Crystal; Symmetry; Method; Formation energy [eV/atom]
YbAl2S4; Cccm; r²SCAN; -1.59